Calculated properties

Task: estimate the HSE06 result for a Zn substitutional on Si in 3C-carborundum (3C polytype, charge -1, spin 1/2, about C3v symmetry, nucleus: Si with 4 C at 1.86 to 1.90 Å, 1.86 Å from the atom with the most spin, mean of 3 alike) (remark: the isotropic part lacks core polarization).
Answer: smallest-magnitude principal value of the ²⁹Si hyperfine tensor 24.8 MHz, ²⁹Si A-tensor principal component of second-largest magnitude 25.2 MHz and ²⁹Si A-tensor eigenvalue of greatest magnitude 26.6 MHz

Q: What does HSE06 give for a defect pair of a Hf substitutional on Si and a Mg substitutional on Si in beta-trisilicon tetranitride (charge -1, spin 1/2, about Cs symmetry, nucleus: Si with 4 N at 1.69 to 1.72 Å, 1.69 Å from the atom with the most spin) (remark: the isotropic part lacks core polarization)?
A: The smallest-magnitude principal value of the ²⁹Si hyperfine tensor is 27.5 MHz, the ²⁹Si A-tensor principal component of second-largest magnitude is 27.9 MHz and the ²⁹Si A-tensor eigenvalue of greatest magnitude is 29.3 MHz.